{"compound": "MgCu7O8", "space_group": "Cm", "method": "r²SCAN", "average distance from the Cu site to its 4 nearest neighbors [angstrom]": 1.941}